{"compound": "Cu3AsTe4", "space_group": "I-42m", "method": "DFT (r2SCAN)", "formation enthalpy [eV/atom]": -0.07}
{"compound": "HfNb3C4", "space_group": "C2/m", "method": "DFT (r2SCAN)", "formation enthalpy [eV/atom]": -0.76}
{"compound": "Rh18B11", "space_group": "P1", "method": "DFT (r2SCAN)", "formation enthalpy [eV/atom]": -0.33}
{"compound": "CaTeO3", "space_group": "Pmmn", "method": "HSE06+D3", "formation enthalpy [eV/atom]": -1.99, "experiment": "CaTeO3 (phase not stated): formation enthalpy -1123 kJ/mol"}